Relaxed structures from a DFT study of SiH3SiH2 adsorbed on Ru/Si-terminated CsCl-type RuSi(110) precovered with 12.3 F per nm²

They can include metastable forms and reference structures, such as a clean host or a free molecule. Learned potentials proposed many of the starting structures, and made any amorphous part.

A slab (F12H5Ru32Si34), relaxed in rev-vdW-DF2 with the first 32 atoms held:
83
Lattice="10.1525 0 0 -3.3842 9.5719 0 0 0 22.5" pbc="T T F"
Ru 0.846 1.196 6
Si 3.384 1.196 6
Ru 5.922 1.196 6
Si 8.46 1.196 6
Si 0 3.59 6
Ru 2.538 3.59 6
Si 5.076 3.59 6
Ru 7.614 3.59 6
Ru -0.846 5.982 6
Si 1.692 5.982 6
Ru 4.23 5.982 6
Si 6.768 5.982 6
Si -1.692 8.375 6
Ru 0.846 8.375 6
Si 3.384 8.375 6
Ru 5.922 8.375 6
Si 0 0 8.072
Ru 2.538 0 8.072
Si 5.076 0 8.072
Ru 7.614 0 8.072
Ru -0.846 2.393 8.072
Si 1.692 2.393 8.072
Ru 4.23 2.393 8.072
Si 6.768 2.393 8.072
Si -1.692 4.786 8.072
Ru 0.846 4.786 8.072
Si 3.384 4.786 8.072
Ru 5.922 4.786 8.072
Ru -2.538 7.179 8.072
Si 0 7.179 8.072
Ru 2.538 7.179 8.072
Si 5.076 7.179 8.072
Ru 0.819 1.234 9.985
Ru 2.535 3.622 10.004
Ru 5.868 8.394 10.04
Ru 5.891 1.125 10.123
Si 3.286 1.224 10.127
Si 0.061 3.551 10.138
Ru 7.652 3.616 10.099
Si 1.759 5.956 10.116
Ru 4.22 5.97 10.066
Si -1.721 8.458 10.085
Si 8.378 1.209 10.249
Si 5.09 3.521 10.237
Ru -0.815 5.956 10.189
Si 6.793 6.08 10.215
Si 3.455 8.339 10.165
Ru 0.774 8.386 10.25
Ru 3.953 2.298 12.028
Ru 5.975 4.814 12
Ru -2.483 7.588 12.042
Ru -0.619 2.129 12.071
Si -1.351 4.41 12.143
Si 1.932 9.454 12.141
Ru 1.025 4.716 12.19
Si 3.523 4.69 12.237
Si 0.256 6.951 12.161
Ru 1.772 0.599 12.265
Ru 2.677 7.085 12.26
Si 5.301 7.203 12.43
Ru 4.309 9.456 12.368
Si 6.546 9.472 13.254
F 4.423 0.319 13.465
F 7.965 4.894 13.485
F -0.646 7.451 13.473
F 4.391 4.652 13.711
F 6.26 2.626 13.75
H 0.776 4.537 13.876
F 5.824 6.73 13.958
Si 7.405 1.516 14.076
F 8.729 2.473 14.298
Si 1.789 5.898 14.304
Si 3.319 8.23 14.329
Si 2.096 1.583 14.411
F 3.433 2.483 14.587
F 6.518 9.385 14.872
H 0.754 6.565 15.136
H 2.196 8.816 15.098
F 1.02 2.451 15.207
H 2.699 5.173 15.222
F 2.411 0.302 15.32
H 4.264 7.667 15.323
F 7.112 1.162 15.611

A slab (F12H5Ru32Si34), relaxed in rev-vdW-DF2 with the first 32 atoms held:
83
Lattice="10.1525 0 0 -3.3842 9.5719 0 0 0 22.5" pbc="T T F"
Ru 0.846 1.196 6
Si 3.384 1.196 6
Ru 5.922 1.196 6
Si 8.46 1.196 6
Si 0 3.59 6
Ru 2.538 3.59 6
Si 5.076 3.59 6
Ru 7.614 3.59 6
Ru -0.846 5.982 6
Si 1.692 5.982 6
Ru 4.23 5.982 6
Si 6.768 5.982 6
Si -1.692 8.375 6
Ru 0.846 8.375 6
Si 3.384 8.375 6
Ru 5.922 8.375 6
Si 0 0 8.072
Ru 2.538 0 8.072
Si 5.076 0 8.072
Ru 7.614 0 8.072
Ru -0.846 2.393 8.072
Si 1.692 2.393 8.072
Ru 4.23 2.393 8.072
Si 6.768 2.393 8.072
Si -1.692 4.786 8.072
Ru 0.846 4.786 8.072
Si 3.384 4.786 8.072
Ru 5.922 4.786 8.072
Ru -2.538 7.179 8.072
Si 0 7.179 8.072
Ru 2.538 7.179 8.072
Si 5.076 7.179 8.072
Ru 0.808 1.188 9.996
Ru 2.527 3.644 10.033
Ru 7.668 3.602 10.029
Ru -0.813 6.001 9.994
Ru 5.872 8.333 10.034
Ru 0.878 8.398 10.038
Si 3.277 1.215 10.139
Ru 5.947 1.174 10.106
Si 5.173 3.54 10.123
Si 6.797 5.977 10.142
Si 0.062 3.631 10.201
Ru 4.163 6.005 10.233
Si 1.683 6.063 10.155
Si -1.681 8.397 10.171
Si 3.413 8.401 10.204
Si 8.457 1.277 10.288
Ru 4.069 2.376 11.988
Ru 5.972 4.671 11.967
Ru -2.506 7.147 12.003
Ru 2.531 0.036 12.073
Ru -0.613 2.408 12.092
Si 3.282 4.635 12.228
Ru 0.788 5.101 12.173
Si 5.213 0.082 12.253
Si 5.127 7.201 12.293
Ru 2.493 7.348 12.35
Ru 4.395 9.526 12.269
Si -1.646 4.771 12.395
Si -0.034 7.388 12.604
Si -3.298 9.534 12.696
F 6.57 2.937 13.569
F 4.305 4.875 13.597
F 5.076 0.96 13.725
F 5.888 6.847 13.762
H 0.745 4.81 13.888
Si 7.528 1.642 13.982
Si 2.821 2.106 14.021
F 8.195 4.918 14.002
F -0.669 7.476 14.128
F 8.949 2.429 14.294
F 1.312 2.606 14.261
Si 3.45 8.358 14.337
F -3.22 9.431 14.32
F 2.671 0.515 14.402
Si 1.812 6.034 14.372
H 2.762 5.186 15.127
H 2.419 8.961 15.215
F 3.624 2.701 15.265
H 4.411 7.691 15.252
H 0.949 6.666 15.397
F 7.097 1.431 15.51

A slab (F12H5Ru32Si34), relaxed in rev-vdW-DF2 with the first 32 atoms held:
83
Lattice="10.1525 0 0 -3.3842 9.5719 0 0 0 22.5" pbc="T T F"
Ru 0.846 1.196 6
Si 3.384 1.196 6
Ru 5.922 1.196 6
Si 8.46 1.196 6
Si 0 3.59 6
Ru 2.538 3.59 6
Si 5.076 3.59 6
Ru 7.614 3.59 6
Ru -0.846 5.982 6
Si 1.692 5.982 6
Ru 4.23 5.982 6
Si 6.768 5.982 6
Si -1.692 8.375 6
Ru 0.846 8.375 6
Si 3.384 8.375 6
Ru 5.922 8.375 6
Si 0 0 8.072
Ru 2.538 0 8.072
Si 5.076 0 8.072
Ru 7.614 0 8.072
Ru -0.846 2.393 8.072
Si 1.692 2.393 8.072
Ru 4.23 2.393 8.072
Si 6.768 2.393 8.072
Si -1.692 4.786 8.072
Ru 0.846 4.786 8.072
Si 3.384 4.786 8.072
Ru 5.922 4.786 8.072
Ru -2.538 7.179 8.072
Si 0 7.179 8.072
Ru 2.538 7.179 8.072
Si 5.076 7.179 8.072
Ru 0.83 1.198 9.989
Ru 2.516 3.62 10.046
Ru -0.783 5.999 10.018
Ru 5.878 8.365 10.037
Ru 5.914 1.155 10.104
Ru 7.667 3.615 10.073
Ru 4.203 5.943 10.062
Si 1.707 6.006 10.124
Si 6.777 6.016 10.109
Si -1.755 8.389 10.126
Si 3.467 8.359 10.149
Si 3.276 1.257 10.198
Si 5.128 3.546 10.209
Si 0.049 3.579 10.187
Si 8.456 1.247 10.293
Ru 0.729 8.45 10.283
Ru 4.11 2.361 12.038
Ru 5.991 4.825 11.992
Ru -2.482 7.178 12.003
Ru -0.6 2.324 12.102
Si 3.337 4.717 12.121
Si 2.029 9.469 12.093
Ru 2.102 0.293 12.2
Si -1.591 4.649 12.245
Ru 0.816 5.002 12.184
Ru 2.695 7.161 12.217
Si -0.006 7.271 12.288
Ru 4.407 9.476 12.319
Si 5.197 7.179 12.46
Si 6.727 9.463 12.987
F 4.692 0.633 13.406
F 4.305 4.704 13.555
F -0.214 8.097 13.725
F 6.338 2.631 13.779
H 0.965 4.367 13.757
F 7.939 4.835 13.776
F 5.834 6.771 13.961
Si 7.493 1.507 14.058
F 3.256 2.602 14.208
Si 2.087 1.445 14.315
F 8.806 2.478 14.275
Si 1.725 5.923 14.269
Si 3.306 8.263 14.305
F 6.755 9.302 14.622
F 0.98 2.302 15.076
H 2.691 5.199 15.132
H 2.191 8.894 15.053
H 0.724 6.534 15.181
H 4.235 7.695 15.312
F 2.665 0.468 15.433
F 7.238 1.139 15.6

A slab (F12H5Ru32Si34), relaxed in rev-vdW-DF2 with the first 32 atoms held:
83
Lattice="10.1525 0 0 -3.3842 9.5719 0 0 0 22.5" pbc="T T F"
Ru 0.846 1.196 6
Si 3.384 1.196 6
Ru 5.922 1.196 6
Si 8.46 1.196 6
Si 0 3.59 6
Ru 2.538 3.59 6
Si 5.076 3.59 6
Ru 7.614 3.59 6
Ru -0.846 5.982 6
Si 1.692 5.982 6
Ru 4.23 5.982 6
Si 6.768 5.982 6
Si -1.692 8.375 6
Ru 0.846 8.375 6
Si 3.384 8.375 6
Ru 5.922 8.375 6
Si 0 0 8.072
Ru 2.538 0 8.072
Si 5.076 0 8.072
Ru 7.614 0 8.072
Ru -0.846 2.393 8.072
Si 1.692 2.393 8.072
Ru 4.23 2.393 8.072
Si 6.768 2.393 8.072
Si -1.692 4.786 8.072
Ru 0.846 4.786 8.072
Si 3.384 4.786 8.072
Ru 5.922 4.786 8.072
Ru -2.538 7.179 8.072
Si 0 7.179 8.072
Ru 2.538 7.179 8.072
Si 5.076 7.179 8.072
Ru 0.808 1.176 10.024
Ru 2.488 3.643 10.012
Ru 7.634 3.575 10.004
Ru -0.758 5.981 10.044
Ru 5.908 1.132 10.08
Si 3.333 1.23 10.077
Ru 4.228 5.978 10.08
Ru 5.888 8.37 10.055
Si 5.069 3.504 10.169
Si -0.024 3.575 10.179
Si 6.788 5.948 10.182
Si 1.709 5.965 10.169
Si -1.778 8.303 10.198
Si 3.42 8.319 10.156
Si 8.468 1.211 10.287
Ru 0.734 8.437 10.298
Ru 3.911 2.339 11.973
Ru 5.963 4.643 11.993
Ru 1.907 0.384 12.117
Ru -2.431 7.043 12.083
Si 1.969 9.472 12.125
Ru -0.863 2.442 12.185
Ru 4.273 9.417 12.238
Si 3.414 4.689 12.282
Ru 0.898 4.751 12.283
Si 0.029 7.121 12.272
Ru 2.622 7.051 12.25
Si 5.169 7.02 12.363
Si -1.647 4.695 12.684
Si 1.458 2.467 13.288
F 4.54 0.648 13.381
Si 7.5 1.759 13.609
F 6.18 2.749 13.584
F -0.058 8.019 13.677
F 4.159 4.426 13.768
F 5.481 6.558 13.924
H 0.734 4.733 13.964
Si -2.385 9.071 14.165
F 0.126 2.319 14.317
F 8.277 4.748 14.304
Si 3.292 8.401 14.289
Si 1.824 6.052 14.382
F -2.376 7.44 14.386
F 2.533 2.599 14.505
F 6.236 9.361 14.552
H 2.214 9.092 15.047
F 7.748 1.742 15.187
H 2.72 5.26 15.252
H 0.794 6.653 15.266
H 4.214 7.851 15.311
F 1.849 0.003 15.418

A slab (F12H5Ru32Si34), relaxed in rev-vdW-DF2 with the first 32 atoms held:
83
Lattice="10.1525 0 0 -3.3842 9.5719 0 0 0 22.5" pbc="T T F"
Ru 0.846 1.196 6
Si 3.384 1.196 6
Ru 5.922 1.196 6
Si 8.46 1.196 6
Si 0 3.59 6
Ru 2.538 3.59 6
Si 5.076 3.59 6
Ru 7.614 3.59 6
Ru -0.846 5.982 6
Si 1.692 5.982 6
Ru 4.23 5.982 6
Si 6.768 5.982 6
Si -1.692 8.375 6
Ru 0.846 8.375 6
Si 3.384 8.375 6
Ru 5.922 8.375 6
Si 0 0 8.072
Ru 2.538 0 8.072
Si 5.076 0 8.072
Ru 7.614 0 8.072
Ru -0.846 2.393 8.072
Si 1.692 2.393 8.072
Ru 4.23 2.393 8.072
Si 6.768 2.393 8.072
Si -1.692 4.786 8.072
Ru 0.846 4.786 8.072
Si 3.384 4.786 8.072
Ru 5.922 4.786 8.072
Ru -2.538 7.179 8.072
Si 0 7.179 8.072
Ru 2.538 7.179 8.072
Si 5.076 7.179 8.072
Ru 0.831 1.2 9.989
Ru 2.518 3.621 10.045
Ru -0.784 5.998 10.02
Ru 5.879 8.369 10.033
Ru 5.914 1.152 10.105
Ru 7.667 3.616 10.073
Ru 4.203 5.947 10.06
Si 1.708 6.005 10.124
Si 6.774 6.017 10.113
Si -1.757 8.389 10.125
Si 3.277 1.257 10.195
Si 5.125 3.543 10.206
Si 0.048 3.578 10.189
Si 3.469 8.357 10.151
Si 8.454 1.246 10.294
Ru 0.727 8.449 10.285
Ru 4.107 2.359 12.037
Ru 5.987 4.817 11.99
Ru -2.49 7.185 12.004
Ru -0.601 2.32 12.103
Si 3.341 4.714 12.125
Si 2.026 9.464 12.094
Ru 2.093 0.299 12.198
Ru 0.82 4.993 12.182
Ru 2.696 7.154 12.219
Si -1.59 4.652 12.25
Si -0.006 7.258 12.283
Ru 4.403 9.47 12.32
Si 5.196 7.17 12.476
Si 6.723 9.461 12.991
F 4.688 0.629 13.406
F 4.302 4.696 13.562
F -0.224 8.085 13.717
F 6.34 2.64 13.756
H 0.967 4.364 13.758
F 7.96 4.848 13.787
F 5.823 6.761 13.979
Si 7.487 1.51 14.05
F 3.258 2.595 14.217
Si 2.086 1.442 14.318
F 8.802 2.475 14.278
Si 1.722 5.919 14.27
Si 3.3 8.262 14.307
F 6.747 9.301 14.626
F 0.978 2.299 15.079
H 2.688 5.197 15.135
H 2.18 8.889 15.052
H 0.718 6.53 15.178
H 4.227 7.698 15.317
F 2.659 0.457 15.431
F 7.21 1.149 15.59

A slab (F12H5Ru32Si34), relaxed in rev-vdW-DF2 with the first 32 atoms held:
83
Lattice="10.1525 0 0 -3.3842 9.5719 0 0 0 22.5" pbc="T T F"
Ru 0.846 1.196 6
Si 3.384 1.196 6
Ru 5.922 1.196 6
Si 8.46 1.196 6
Si 0 3.59 6
Ru 2.538 3.59 6
Si 5.076 3.59 6
Ru 7.614 3.59 6
Ru -0.846 5.982 6
Si 1.692 5.982 6
Ru 4.23 5.982 6
Si 6.768 5.982 6
Si -1.692 8.375 6
Ru 0.846 8.375 6
Si 3.384 8.375 6
Ru 5.922 8.375 6
Si 0 0 8.072
Ru 2.538 0 8.072
Si 5.076 0 8.072
Ru 7.614 0 8.072
Ru -0.846 2.393 8.072
Si 1.692 2.393 8.072
Ru 4.23 2.393 8.072
Si 6.768 2.393 8.072
Si -1.692 4.786 8.072
Ru 0.846 4.786 8.072
Si 3.384 4.786 8.072
Ru 5.922 4.786 8.072
Ru -2.538 7.179 8.072
Si 0 7.179 8.072
Ru 2.538 7.179 8.072
Si 5.076 7.179 8.072
Ru 0.839 1.205 10.002
Ru 0.85 8.316 10.015
Ru 5.845 8.405 10.043
Ru 5.969 1.141 10.082
Ru 2.531 3.619 10.064
Ru 7.653 3.618 10.089
Ru 4.151 6.022 10.061
Si 3.361 8.406 10.146
Si -1.713 8.481 10.15
Si 3.382 1.243 10.16
Si 5.181 3.575 10.175
Si 1.683 5.955 10.151
Si 6.785 5.989 10.158
Si 8.436 1.176 10.292
Si 0.089 3.516 10.266
Ru -0.76 5.899 10.287
Ru -2.577 7.326 11.945
Ru 4.316 2.42 11.999
Si 5.109 7.194 12.006
Ru -0.7 9.568 11.995
Ru 9.331 2.29 12.136
Si 3.429 4.74 12.068
Ru 5.795 4.95 12.051
Si -1.487 4.511 12.171
Ru 2.45 7.189 12.213
Si 0.028 7.267 12.167
Si 5.114 0.003 12.486
Ru 1.02 4.673 12.493
Ru 4.219 9.483 12.491
F 7.762 4.878 13.527
F 0.334 0.931 13.572
F 2.546 1.773 13.618
F -0.894 7.131 13.595
F 5.94 2.72 13.699
H 0.04 4.814 13.786
Si 5.987 9.379 14.042
F 4.57 0.103 14.07
Si 7.081 1.59 14.101
Si 1.962 3.243 14.138
F 6.999 8.112 14.196
Si 1.629 6.192 14.308
Si 3.62 7.849 14.255
F 8.365 2.559 14.431
H 4.746 7 14.765
F 3.354 3.635 14.874
H 0.639 6.865 15.178
H 2.639 5.687 15.286
F 1.013 2.869 15.367
H 2.913 8.363 15.461
F 9.151 0.151 15.589
F 6.585 1.239 15.574

A slab (F12Ru32Si32), relaxed in rev-vdW-DF2 with the first 32 atoms held:
76
Lattice="10.1525 0 0 -3.3842 9.5719 0 0 0 22.5" pbc="T T F"
Ru 0.846 1.196 6
Si 3.384 1.196 6
Ru 5.922 1.196 6
Si 8.46 1.196 6
Si 0 3.59 6
Ru 2.538 3.59 6
Si 5.076 3.59 6
Ru 7.614 3.59 6
Ru -0.846 5.982 6
Si 1.692 5.982 6
Ru 4.23 5.982 6
Si 6.768 5.982 6
Si -1.692 8.375 6
Ru 0.846 8.375 6
Si 3.384 8.375 6
Ru 5.922 8.375 6
Si 0 0 8.072
Ru 2.538 0 8.072
Si 5.076 0 8.072
Ru 7.614 0 8.072
Ru -0.846 2.393 8.072
Si 1.692 2.393 8.072
Ru 4.23 2.393 8.072
Si 6.768 2.393 8.072
Si -1.692 4.786 8.072
Ru 0.846 4.786 8.072
Si 3.384 4.786 8.072
Ru 5.922 4.786 8.072
Ru -2.538 7.179 8.072
Si 0 7.179 8.072
Ru 2.538 7.179 8.072
Si 5.076 7.179 8.072
Ru 0.87 1.21 10.018
Ru 5.942 1.202 10.018
Ru -0.858 5.999 9.976
Ru 4.218 5.991 9.965
Ru 0.845 8.402 10.007
Ru 5.932 8.403 9.986
Ru 2.581 3.621 10.112
Ru 7.651 3.622 10.117
Si 8.47 1.263 10.246
Si 0.072 3.58 10.193
Si 5.146 3.593 10.174
Si 1.672 6.024 10.155
Si 6.747 6.049 10.152
Si -1.666 8.404 10.193
Si 3.399 8.366 10.151
Si 3.398 1.25 10.277
Ru 0.65 4.977 12.043
Ru 5.727 4.999 12.024
Ru -0.632 2.342 12.098
Ru -2.522 7.187 12.069
Ru 2.566 7.175 12.06
Ru -0.73 9.531 12.143
Ru 4.342 9.541 12.115
Ru 4.348 2.387 12.178
Si 8.322 4.696 12.319
Si 3.273 4.632 12.422
Si 0.026 7.27 12.624
Si -3.306 9.494 12.64
Si 1.904 9.538 12.616
Si 5.075 7.293 12.731
F 6.241 2.406 13.928
F 1.331 2.654 13.875
F 7.801 4.711 13.884
Si 2.877 2.11 14.014
F 2.805 4.942 13.986
Si 7.476 1.303 14.08
F -0.057 7.16 14.248
F 1.736 9.42 14.248
F 8.754 2.338 14.285
F 5.112 7.097 14.344
F -3.283 9.45 14.273
F 2.557 0.521 14.354
F 3.387 2.633 15.423
F 7.339 0.722 15.547
